Computed values

HSE06 gives a pair made of a Si-on-Hf substitution and a S-on-O substitution in baddeleyite-type hafnium(IV) oxide (lowest-energy configuration for each charge state) (remark: not checked against measurements) a change in formation energy at a hydrostatic volume change of -1.5% (charge 0) of 164 meV, a change in formation energy at a hydrostatic volume change of +1.5% (charge 0) of -166 meV, a change in formation energy at -2% biaxial strain in the (001) plane (charge 0) of -115 meV, a change in formation energy at +2% biaxial strain in the (001) plane (charge 0) of -63 meV, a change in formation energy at -1% strain under uniaxial stress along [100] (charge 0) of 29 meV and a change in formation energy at +1% strain under uniaxial stress along [100] (charge 0) of -33 meV.